DFT results

When MoRu5Si4 (P4/mmm, No. 123) is calculated with r2SCAN (remark: doubtful), the mean density of states in a window of roughly ±0.2 eV centred on EF is 0.229 states/eV per atom. When Gd3Si2 (P4/mbm, No. 127) is calculated with PBEsol, the mean density of states in a window of roughly ±0.2 eV centred on EF is 0.865 states/eV per atom, the near-EF spin polarization is 8.19 %, the Hill shear modulus is 46.66 GPa, the VRH Young's modulus is 115.7 GPa, the elastic stiffness coefficient c11 is 142.9 GPa and the elastic stiffness coefficient c12 is 48.97 GPa. We ran LDA on Sn6SiC (P3m1, No. 156) and found that its mean density of states in a window of roughly ±0.2 eV centred on EF is 0.224 states/eV per atom. When NbAgCu4 (F-43m, No. 216) is calculated with r2SCAN, the mean density of states in a window of roughly ±0.2 eV centred on EF is 0.469 states/eV per atom, the Hill shear modulus is 75.82 GPa, the VRH Young's modulus is 198.0 GPa, the elastic stiffness coefficient c11 is 253.5 GPa, the elastic stiffness coefficient c12 is 127.8 GPa and the elastic stiffness coefficient c44 is 85.92 GPa. We ran rVV10 on AgAuBi8 (C222, No. 21) (remark: doubtful) and found that its mean density of states in a window of roughly ±0.2 eV centred on EF is 0.393 states/eV per atom. We ran optPBE-vdW on Ti2InN (R3m) and found that its mean density of states in a window of roughly ±0.2 eV centred on EF is 0.628 states/eV per atom and its Fermi-surface average of vF is 2.455 10⁵ m/s. When Ba2NiAg3Si2 (P3m1) is calculated with r2SCAN, the mean density of states in a window of roughly ±0.2 eV centred on EF is 0.421 states/eV per atom. When Mg2Sc2Ti (I4/mmm) (+2.25% shear strain between [001] and [110]) is calculated with PBEsol, the mean density of states in a window of roughly ±0.2 eV centred on EF is 0.872 states/eV per atom, the E_strain is 2.013 meV/atom and the stress in shear is 1.338 GPa. When ZnInPO (Pmc2_1, No. 26) is calculated with LDA, the mean density of states in a window of roughly ±0.2 eV centred on EF is 0.088 states/eV per atom. We ran PBEsol on Ga5N2PBi2 (R3m, No. 160) and found that its mean density of states in a window of roughly ±0.2 eV centred on EF is 0.272 states/eV per atom. When ScRh4In3 (Pmmm, No. 47) (+3% strain along [010], no Poisson relaxation) is calculated with MS-B86bl, the mean density of states in a window of roughly ±0.2 eV centred on EF is 0.318 states/eV per atom. When Ca3CuN2O (P4/mmm, No. 123) (+1% [001] uniaxial strain) is calculated with v2-sregTM, the mean density of states in a window of roughly ±0.2 eV centred on EF is 0.549 states/eV per atom. When CaAuAs (P-6m2, No. 187) is calculated with MS-PBEl, the mean density of states in a window of roughly ±0.2 eV centred on EF is 0.254 states/eV per atom and the Fermi-surface average of vF is 4.788 10⁵ m/s. When cobaltic sulfide (R-3c, No. 167) (cell parameters taken from Mn2S3) is calculated with PBEsol, the mean density of states in a window of roughly ±0.2 eV centred on EF is 0.251 states/eV per atom. We ran r2SCAN on Ti2TaVGe2 (Immm, No. 71) and found that its mean density of states in a window of roughly ±0.2 eV centred on EF is 0.502 states/eV per atom, its Hill shear modulus is 77.20 GPa, its VRH Young's modulus is 199.6 GPa, its VRH Poisson's ratio is 0.292, its vL (polycrystal) is 5.651 km s⁻¹ and its aggregate shear-wave velocity VS is 3.061 km s⁻¹. We ran N12 on Ti6PdSe2 (P-62m, No. 189) (cell parameters taken from Zr6PdSe2) and found that its mean density of states in a window of roughly ±0.2 eV centred on EF is 0.912 states/eV per atom. We ran TASK on Pu2O2Te (P-3m1, No. 164) (remark: doubtful) and found that its mean density of states in a window of roughly ±0.2 eV centred on EF is 1.378 states/eV per atom and its near-EF spin polarization is 100 %. When HfZrSTeSe2 (Pm, No. 6) (-2.25% equibiaxial strain in (100), other strain components zero) is calculated with SCAN+rVV10, the mean density of states in a window of roughly ±0.2 eV centred on EF is 0.114 states/eV per atom. When Ca2Ir3As4 (P4mm) (on the lattice of Ca2Co3As4) is calculated with PBEsol+SOC, the mean density of states in a window of roughly ±0.2 eV centred on EF is 0.396 states/eV per atom. We ran r2SCAN+SOC on HfZr3Sb2P2 (P3m1, No. 156) (-1.5% equibiaxial strain in (10-10), other strain components zero) and found that its mean density of states in a window of roughly ±0.2 eV centred on EF is 0.225 states/eV per atom. We ran mBEEF on titanium monoboride (Pnma, No. 62) (-2.4% isotropic strain within the (010) plane) and found that its mean density of states in a window of roughly ±0.2 eV centred on EF is 0.452 states/eV per atom. When MoPdPt (Cmmm, No. 65) is calculated with HISS, the mean density of states in a window of roughly ±0.2 eV centred on EF is 0.561 states/eV per atom, the Hill shear modulus is 118.8 GPa, the VRH Young's modulus is 309.2 GPa, the VRH Poisson's ratio is 0.302, the vL (polycrystal) is 5.298 km s⁻¹ and the aggregate shear-wave velocity VS is 2.823 km s⁻¹. When NbCo7 (Fm-3m, No. 225) is calculated with PBEsol, the mean density of states in a window of roughly ±0.2 eV centred on EF is 1.124 states/eV per atom, the near-EF spin polarization is -47.53 % and the maximum site-projected spin moment is 1.781 μB. When Zr2STe3 (Pm, No. 6) (cell parameters taken from Ti2STe3) is calculated with optPBE-vdW, the mean density of states in a window of roughly ±0.2 eV centred on EF is 0.326 states/eV per atom. We ran WC on MoPd4 (I4/m, No. 87) (+3% isotropic strain within the (001) plane) and found that its mean density of states in a window of roughly ±0.2 eV centred on EF is 0.806 states/eV per atom. We ran r2SCAN on W2CoPt4Cu (P4/mmm) and found that its mean density of states in a window of roughly ±0.2 eV centred on EF is 0.921 states/eV per atom, its near-EF spin polarization is 13.82 % and its maximum site-projected spin moment is 1.927 μB. We ran LDA (VWN) on Pd2Zn3 (P-3m1) and found that its mean density of states in a window of roughly ±0.2 eV centred on EF is 0.369 states/eV per atom. When HfVS2Se2 (P-3m1) (on the lattice of HfTaS2Se2) is calculated with rVV10, the mean density of states in a window of roughly ±0.2 eV centred on EF is 0.310 states/eV per atom, the near-EF spin polarization is 80.94 %, the Hill shear modulus is 19.85 GPa, the VRH Young's modulus is 49.22 GPa, the elastic stiffness coefficient c11 is 108.2 GPa and the elastic stiffness coefficient c12 is 30.40 GPa. We ran TM on TiB2 (P6/mmm) (on the lattice of CrB2) and found that its mean density of states in a window of roughly ±0.2 eV centred on EF is 0.105 states/eV per atom. We ran LDA (VWN) on orthorhombic neptunium and found that its mean density of states in a window of roughly ±0.2 eV centred on EF is 2.088 states/eV per atom. We ran r2SCAN-L on BaPbSnBiO6 (F-43m) and found that its mean density of states in a window of roughly ±0.2 eV centred on EF is 0.117 states/eV per atom. We ran r2SCAN on Sc4P3S (Cmmm, No. 65) (+1.6% isotropic strain within the (100) plane) and found that its mean density of states in a window of roughly ±0.2 eV centred on EF is 0.220 states/eV per atom, its E_strain is 6.421 meV/atom and its mean in-plane normal stress in the tension-positive convention is 3.359 GPa.